Simulation summary

WC run on WYC2 (space group Pnma, no. 62), (110) surface, film thickness 4.3 Å finished: electronic DOS in a window of about ±0.2 eV centered on the Fermi energy = 0.304 states/eV per atom
r2SCAN run on PtMgBaGe2 (space group I-4m2, no. 119), (100) surface, film thickness 8.8 Å finished: electronic DOS in a window of about ±0.2 eV centered on the Fermi energy = 0.471 states/eV per atom